monoclinic Sc₁₀BC in C2/m, monoclinic | PET-MAD-S 1.6 (machine-learned potential) | G_H 27.55 GPa | VRH-averaged elastic modulus E 70.95 GPa | highest Gamma-point phonon wavenumber of the calculated cell 511.6 cm-1 | Hill-averaged Poisson ratio 0.288 | longitudinal sound velocity v_l (polycrystalline) 5.584 km s⁻¹ | speed of sound (shear waves, polycrystal) 3.049 km s⁻¹
(100) perovskite RuYO₃ surface, thickness t = 8.7 Å | vdW-DF-C09 | net magnetic moment μ 0.05 μ_B/atom
(010) orthorhombic Ir₅WTi₆ surface in Cmmm, orthorhombic, thickness t = 19.3 Å | GGA-PBEsol | E_surf 2.17 J m-2
FePd7 in Fm-3m, neutral Fe vacancy, 32-atom cell | PBEsol+DMFT | largest long-lived d-shell local moment in the paramagnetic state 3.131 μB | largest instantaneous d-electron local moment 3.217 μB
orthorhombic Al₃Cu₃IrCo₂ in Fmm2, orthorhombic | MS1 | electronic density of states near the Fermi level (within about 0.4 eV) 0.468 states/eV per atom
Pd3Ge4 in R-3m, (11-20) surface, 5.9 Å film | MACE-MPA-0 (machine-learned potential) | E_surf 0.78 J m-2
(010) orthorhombic VLiRb₂S₄ surface in Fddd, orthorhombic, thickness t = 13.0 Å | r²SCAN | E_vac − E_VBM 5.27 eV
orthorhombic GaCuZrSe₃ in Cmcm, orthorhombic | GGA-PBEsol | mean atomic volume 20.6 Å^3/atom
monoclinic Ge₂Si₉C in Cm, monoclinic, Ga dopant on a Si site (site 3 of 5), substituted fraction x = 1/36 | r²SCAN (remark: doubtful: the k-points may have missed a band edge, or a crossing of bands) | theoretical largest eigenvalue gap in the neighborhood of the Fermi level 0.484 eV
hexagonal GaAgSc in P6₃/mmc, hexagonal, Ta dopant on a Sc site, substituted fraction x = 1/12 | SevenNet-l3i5 (machine-learned potential) | ΔE_sub 1.68 eV
(010) monoclinic Mn₃NaO₆ surface in C2/m, monoclinic, thickness t = 4.2 Å | SOGGA | EA 4.99 eV
orthorhombic MgSn₂O₃ in Pmn2₁, orthorhombic | GGA-PBEsol | theoretical energy band gap 1.03 eV
rhombohedral Bi₂MgTe₄ in R-3m, rhombohedral | r²SCAN+rVV10 | hole conductivity effective mass (directional harmonic mean) 0.357 m₀
monoclinic YCaBa₂Te₄ in P2/m, monoclinic, La dopant on an Y site, substituted fraction x = 1/4 | GGA-PBEsol | electronic density of states near the Fermi level (within about 0.4 eV) 0.312 states/eV per atom
monoclinic Al₃Ga₅As₄Sb₄ in Cm, monoclinic, Bi dopant on a Sb site (site 1 of 4), substituted fraction x = 1/8 | HSE | theoretical largest eigenvalue gap in the neighborhood of the Fermi level 0.576 eV | theoretical E_gap (HOMO-LUMO) 0.576 eV
cubic Hg₃Se₂Cl₂ in I2₁3, cubic, As dopant on a Se site, substituted fraction x = 1/8 | GGA-PBEsol | ΔE_sub 1.45 eV